* Ga4Sb3As7 (R3): MS0 (remark: doubtful: it includes the strain energy of another functional's geometry) formation energy 0.0 eV per atom
* C6H15N3O7 (P21): HSE06+D3(BJ) theoretical smallest direct gap 5.478 eV
* Yb3Ag2HgGe3 (Ima2): SevenNet-l3i5 (machine-learned potential) bulk modulus 57 GPa
* Hf2S5SeTi (P3m1), same cell size and shape as Hf2SnS5Se: MN15-L theoretical band gap 0.5 eV